DFT results

Calculations on an O atom (neighbours Zn at 1.87 Å (which has 4 O), Zn at 1.93 Å (4 O), In at 2.07 Å (5 O)) in a-InGaZnO₄ obtained at a quenching rate of 3 K ps⁻¹ (defect-free, melt-quenched sample 1, broadened by 1 eV, energy scale aligned to the experimental peak of ZnO) with r2SCAN with half a core hole (remark: not checked against measurements; a learned potential made the glass) yield a peak cross-section of the O K-edge absorption (1st of 3 peaks) of 0.77 Mb, a peak cross-section of the O K-edge absorption (2nd of 3 peaks) of 0.95 Mb and a peak cross-section of the O K-edge absorption (3rd of 3 peaks) of 1.04 Mb.